r2SCAN+rVV10 gives GaS (R-3m) an exfoliation energy (E$_{exf}$) of 15.4 meV Å⁻², an E$_{exf}$ of 43 meV/atom, a monolayer ionization potential of 6.45 eV and an electron affinity E$_{EA}$ of the free-standing monolayer of 3.48 eV.

r2SCAN with HSE06 band edges predicts that La$_\text{Ba}$ in Ba$_{6}$SnNb$_{4}$O$_{18}$ (#166) (site 6c at 0 0 0.09) (remark: further charges may be stable) has a number of unpaired electrons (q = +1) of 0.00 and a number of unpaired electrons (q = 0) of 1.